First-principles data

r2SCAN predicts that potassium sodalite (Al3K4Si3O12Cl) has a shortest Si–O bond length of 1.62 Å, a shortest Al–O bond length of 1.74 Å, a shortest K–O bond length of 2.75 Å and a shortest K–Cl bond length of 3.02 Å.
r2SCAN gives orthorhombic TiY2SrN4 in Cmcm a shortest Ti–N bond length of 1.87 Å, a shortest Y–N bond length of 2.33 Å and a shortest Sr–N bond length of 2.82 Å.
r2SCAN predicts that trigonal Au3Ag7Sb in P3m1 has a distance between nearest silver atoms of 2.84 Å, a shortest Ag–Au bond length of 2.86 Å, a distance between nearest gold atoms of 2.86 Å and a shortest Au–Sb bond length of 2.88 Å.
r2SCAN gives rhombohedral ZnNi3Mg2 in R-3m a shortest Ni–Zn bond length of 2.40 Å and a shortest Mg–Ni bond length of 2.82 Å.
r2SCAN gives tetragonal Al2CoTa in P4/mmm a shortest Co–Al bond length of 2.44 Å and a distance between nearest tantalum atoms of 2.86 Å.
r2SCAN+rVV10 gives orthorhombic ReHg2F6 in Cmmm a shortest Re–F bond length of 1.89 Å and a distance between nearest mercury atoms of 2.72 Å.
r2SCAN predicts that Ca4IrGe in C2/c has a shortest Ca–Ir bond length of 2.90 Å and a shortest Ca–Ge bond length of 3.08 Å.
r2SCAN gives tetragonal PdNb2Zr2 in I4/mmm a distance between nearest niobium atoms of 2.82 Å and a shortest Zr–Pd bond length of 2.91 Å.
r2SCAN+rVV10 gives C8H9F8N4NiP in C2/c a shortest C–H bond length of 1.08 Å, a shortest H–F bond length of 1.13 Å, a shortest C–N bond length of 1.33 Å, a shortest P–F bond length of 1.61 Å and a shortest Ni–F bond length of 2.04 Å.
r2SCAN predicts that monoclinic Co2Ca2Si2C in C2/m has a shortest Co–C bond length of 1.75 Å, a shortest Co–Si bond length of 2.29 Å and a shortest Ca–C bond length of 2.60 Å.
r2SCAN gives triclinic Nb2O5 in P1 a shortest Nb–O bond length of 1.75 Å.
r2SCAN predicts that Nb6RuPd in I4/mmm has a distance between nearest niobium atoms of 2.81 Å, a shortest Nb–Pd bond length of 2.81 Å and a shortest Nb–Ru bond length of 2.81 Å.